DFT results

GGA-PBEsol predicts that ZrCoSi (P4/nmm, No. 129) has a density of states within about 0.4 eV of the Fermi level of 0.742 states/eV per atom.

rSCAN predicts that Pt₄AlGa₃ (Im3̄m, No. 229) has a density of states within about 0.4 eV of the Fermi level of 0.380 states/eV per atom.

TASK gives AlInGaBSb3As (Pm) a density of states within about 0.4 eV of the Fermi level of 0.056 states/eV per atom.

r²SCAN gives HfZrTiN₃ (P6₃mc, No. 186) a density of states within about 0.4 eV of the Fermi level of 0.314 states/eV per atom.